First-principles data

formula  symmetry  system  method  remark  result
monoclinic gallium sesquioxide  -  Ga-site Mg next to Ga-site Ge (MgGa–GeGa), charge +1, spin 1/2, on the Ga site with 4 O at a mean 1.84 Å and the Ga site with 6 O at a mean 2.00 Å, about C1 symmetry, nucleus: Ga with 4 O at 1.82 to 1.91 Å, 3.27 Å from the atom with the most spin  DD-PBE0 on HSE06 geometries  the sign means little, as η is near 1  quadrupole coupling eQVzz/h of ⁶⁹Ga 26.2 MHz
wurtzite GaN  P63mc  Ca on Ga's site next to Sc on Ga's site, charge +1, spin 1, about Cs symmetry, nucleus: Ga with 4 N at 1.92 to 1.96 Å, 1.96 Å from the atom with the most spin, mean of 2 alike  HSE06  -  quadrupole coupling eQVzz/h of ⁶⁹Ga 21.8 MHz; field-gradient asymmetry η 0.42; net spin on the atom (in its Voronoi cell) -0.008 electrons; net s spin on the atom (in its PAW sphere) -0.006 electrons; net p spin on the atom (in its PAW sphere) -0.011 electrons; net d spin on the atom (in its PAW sphere) 0.008 electrons